At the rSCAN level, a (001)-oriented LiZn surface (space group #227) (slab thickness = 8.9 Å) shows a calculated band gap of 0.0 eV.
According to DFT-r2SCAN, ScSbSe2Te (space group #160) has a calculated smallest direct gap of 0.700 eV.
At the PET-OMat-S (machine-learned potential) level, IrCo6 (space group R-3) shows a C44 of 78.84 GPa, a Voigt-Reuss-Hill Poisson ratio ν_VRH of 0.257, a polycrystalline longitudinal sound velocity of 5.028 km/s, a transverse sound velocity vt of the polycrystalline aggregate of 2.874 km/s and a Debye characteristic temperature from elastic data of 421.4 K.
According to HSE06@PBE, ordered In0.25Ga0.25Al0.5N (space group #156) has a calculated largest eigenvalue gap in the neighborhood of the Fermi level of 2.171 eV and a calculated energy of the lowest unoccupied state relative to the highest occupied state of 2.171 eV.
According to MEAM (force field), PtNi5 (space group C2/m) has a B0 of 201 GPa.
In the lab, Ag (Fm-3m) shows a mean surface energy of 1.14 J/m² (crystal-vapor). At the DFT-PBEsol level, a (10-10)-oriented hexagonal close-packed Ag surface (slab thickness = 7.4 Å) shows an E_surf of 1.0 J/m2.
At the DFT-PBEsol level, a neutral Ta vacancy in ferroelectric LiTaO3 (space group R3c) (40-atom cell) shows a mean outward relaxation of the nearest neighbours around the defect of 0.265 Å and a maximum host-atom displacement of 0.706 Å.
According to DFT-PBEsol, a (110)-oriented thortveitite-type Sc2Si2O7 surface (slab thickness = 10.2 Å) has an ionization energy of 7.3 eV.
At the DFT-PBE level, Ge2BiSbTe2Se3 (space group #8) shows a mass density of 5.926 g cm⁻³, a mean distance to the closest neighbouring atom of 2.687 Å, an a of 13.49 Å, a unit cell dimension b of 5.946 Å, a c-axis lattice parameter of 9.454 Å and an angle β between the conventional lattice vectors a and c of 134.3 degrees.
According to CHGNet 0.3.0 (machine-learned potential), the (010) surface of ZrTiO4 (space group P21/m) (5.8 Å film) has an E_surf of 0.3 J/m2.
According to DFT-PBE, a (10-10)-oriented TaAl surface (space group #166) (slab thickness = 4.2 Å) has a DOS within ~0.2 eV of EF of 0.763 states/eV per atom.
According to SevenNet-l3i5 (machine-learned potential), a two-dimensional crystal of Hf3S5Te (space group #146) (1 monolayer) (remark: doubtful: it includes the strain energy of another functional's geometry) has a ΔHf of -1.5 eV/atom.
At the PET-MAD-S 1.6 (machine-learned potential) level, Te-site Cl (Cl_Te) in a sheet of TiSTe (substituted fraction x = 1/12) shows a ΔE_sub of -1.6 eV.
At the MACE-MPA-0+D3(BJ) (machine-learned potential) level, ordered Mg0.5Cd0.5O (space group #115) shows an average volume per atom of 14 Å^3/atom.
When bulk AlP (sphalerite, F-43m) is measured, the band gap is 2.5 eV (298 K). At the DFT-PBE level, the (110) surface of zinc-blende AlP (space group F-43m) (15.5 Å film) shows a calculated band gap of 1.3 eV.
According to DFT (LDA), HfZrC2 (space group P4/mmm) has an a of 3.259 Å, a c-axis lattice parameter of 4.608 Å, a mass density of 9.964 g cm⁻³, a mean distance to the closest neighbouring atom of 2.304 Å and a shortest interatomic contact of 2.304 Å.